Within DFT-r2SCAN, CrPdPt3 (No. 12) is found to have a net spin moment of 0.00 Bohr magnetons per atom. Ca2AlMoO6 (No. 14) was studied in r²SCAN+U, where its net spin moment equals 0.10 Bohr magnetons per atom.